DFT results

| Crystal | Symmetry | System | Functional | Remark | Smallest-magnitude principal value of the ⁶⁹Ga hyperfine tensor [MHz] | ⁶⁹Ga A-tensor eigenvalue of intermediate magnitude [MHz] | Gallium-69 hyperfine parameter along the principal axis of strongest coupling [MHz] |
|---|---|---|---|---|---|---|---|
| β-Ga2O3 | C2/m, No. 12 | Cd on the Ga site (CdGa), charge +1, spin 1, on the Ga site with 6 O at a mean 2.00 Å, about Cs symmetry, nucleus: Ga with 4 O at 1.82 to 1.89 Å, 3.33 Å from the atom with the most spin | hybrid DFT (HSE06) | the isotropic part lacks core polarization | -15.3 | -16.3 | -16.4 |
| GaN | - | vacancy–Mn defect pair (VGa–MnGa), charge +2, spin 5/2, about Cs symmetry, nucleus: Ga with 4 N at 1.93 to 1.95 Å, 6.11 Å from the atom with the most spin, mean of 2 alike | hybrid DFT (HSE06) | a state with opposed spins is lower; the ground state is unsure; the isotropic part lacks core polarization | -19.9 | -20.3 | -20.7 |